Task: estimate the DFT (r2SCAN) result for Ag4CaSb2 [R-3m].
Answer: lattice constant a 4.717 Å, lattice constant c 24.37 Å, density 7.585 g/cm³ and mean distance to the nearest neighbour 2.880 Å

Task: estimate the r²SCAN+rVV10 result for ZrHfS3Te [P3m1, #156] (biaxially strained by +1% in the (0001) plane).
Answer: lattice constant a 3.762 Å, lattice constant c 12.36 Å, density 5.409 g/cm³, mean distance to the nearest neighbour 2.617 Å, shortest distance from Zr to its first shell of neighbours 2.541 Å and longest distance from Zr to its first shell of neighbours 2.541 Å

Task: estimate the r²SCAN+D3(BJ) result for silicon phosphide (SiP) [R-3m, #166] (under 4.5 GPa).
Answer: lattice constant a 3.466 Å, lattice constant c 21.31 Å, density 2.655 g/cm³, mean distance to the nearest neighbour 2.231 Å, shortest distance from P to its first shell of neighbours 2.231 Å and longest distance from P to its first shell of neighbours 2.231 Å
In experiments on SiP (Cmc21) at ambient pressure, the density is 2.4 g/cm³ (powder).

Q: What does DFT (r2SCAN) give for GeSi2 [I-4m2, #119] (+1.2% [001] uniaxial strain)?
A: The lattice constant a is 3.886 Å, the lattice constant c is 16.69 Å, the density is 3.394 g/cm³, the mean distance to the nearest neighbour is 2.383 Å, the shortest distance from Ge to its first shell of neighbours is 2.398 Å and the longest distance from Ge to its first shell of neighbours is 2.402 Å.